DFT results

Compound & Space group & Theory & Result \\
\hline
CaLaCuGe$_{3}$ & Fmmm & r2SCAN & field gradient Vzz (Ca) 0.28 ×10²¹ V/m²; field gradient's asymmetry (Ca) 0.09; quadrupole coupling size (Ca) 0.274 MHz; highest NQR line (Ca) 0.059 MHz; field gradient Vzz (La) -2.05 ×10²¹ V/m²; field gradient's asymmetry (La) 0.12 \\
C$_{18}$H$_{12}$Cl$_{3}$OP & P$\bar{1}$ & r2SCAN+rVV10 & field gradient Vzz (P) -1.23 ×10²¹ V/m²; field gradient's asymmetry (P) 0.08; field gradient Vzz (O) 8.42 ×10²¹ V/m²; field gradient's asymmetry (O) 0.04; quadrupole coupling size (O) 5.21 MHz; highest NQR line (O) 1.56 MHz \\